Computed values

Y3Fe2Si4 (Amm2) / DFT-r2SCAN (remark: the magnetic order is undecided) / largest atomic moment: 2.67 μB / magnetisation: 0.32 T / size of the spin polarisation at Fermi level: 8 % / lead of parallel spins over the best other order: 1 meV per magnetic atom